With PBEsol, we obtain for rhombohedral Al₄InP₃Sb₂ (R3m) an orientationally averaged effective hole mass (harmonic average) of 0.225 m0, an isotropic shear modulus μ (Hill approximation) of 34.21 GPa, a VRH Young's modulus of 87.53 GPa, a C11 of 117.3 GPa and a C12 of 42.06 GPa.

Calculations on monoclinic Ge₂TeSe₄S₂ (C2) with r²SCAN+rVV10 yield a volume of 24.0 Å³/atom.

With HSE06, we obtain for tetragonal ScBa₂O₃F (P4/nmm) (under uniaxial strain of -2.4% in the [001] direction, other dimensions fixed) a calculated smallest direct gap of 5.320 eV, a ΔE vs. the undeformed cell of 4.174 meV/atom and a uniaxial stress (tension positive) of -3.478 GPa.

With r²SCAN+rVV10, we obtain for orthorhombic W₂ZrSi₆ (C222) an E_form of -0.33 eV/atom.

With r2SCAN, we obtain for CdHg3STe3 (Amm2) (+1.6% biaxial strain in the (001) plane) (remark: without LO-TO splitting) an ω_max(Γ) of 210 cm-1.

With PBEsol, we obtain for trigonal Zn₃BeSSe₃ (P3m1) a C13 of 39.73 GPa, a C33 of 146.7 GPa, a C44 of 28.06 GPa, a polycrystalline Poisson's ratio ν (Hill average) of 0.296, a longitudinal sound velocity v_l (polycrystalline) of 4.862 km/s and a polycrystalline shear wave velocity of 2.617 km/s.

Calculations on rhombohedral Cu₅Rh (R32) with r²SCAN+SOC yield a volume of 12.0 Å³/atom.

Calculations on tetragonal GaInCu₂S₄ (I4̄) (-1.5% uniaxial strain parallel to [110]) with HSE06 yield a min. optical phonon freq. at Γ (imag. as negative) of 74.37 cm-1.

With r²SCAN-L, we obtain for rhombohedral CaBaSe₂ (R3̄m) a volume of 30.8 Å³/atom.

Calculations on monoclinic TeSe₂ (C2) with PET-MAD-S 1.6+D3(BJ) (machine-learned potential) (remark: doubtful: it relaxed to a cell whose proportions differ from the given one's by over 8%; without LO-TO splitting) yield an ω_max(Γ) of 210 cm-1.

With PBEsol, we obtain for BaCu2Si (R-3m) (remark: without LO-TO splitting) an ω_max(Γ) of 324 cm-1.

With PBEsol, we obtain for Be3ZnS3Se (P3m1) an orientationally averaged effective hole mass (harmonic average) of 0.524 m0, an isotropic shear modulus μ (Hill approximation) of 50.84 GPa, a VRH Young's modulus of 127.5 GPa, a C11 of 155.0 GPa and a C12 of 54.04 GPa.

Calculations on trigonal ZrTl₂F₆ (P3̄m1) ((0001) plane strained biaxially by +3%) with HSE06+BSE yield a binding energy E_b of the lowest-energy direct exciton of 0.858 eV, an E_opt (first bright exciton) of 5.452 eV and an index of refraction n at a wavelength of 589 nm accounting for electron-hole attraction of 1.901.

Calculations on monoclinic ZnGa₃Ca₂ (Cm) with r2SCAN yield an E_form of -0.55 eV/atom.

Calculations on rhombohedral AlNaS₂ (R3̄m) (in the AgAlS₂ lattice) with PBEsol yield a calculated smallest direct gap of 1.806 eV.

Calculations on berndtite (stannic sulfide) (P3̄m1) with r²SCAN+D3(BJ) yield a volume of 23.0 Å³/atom.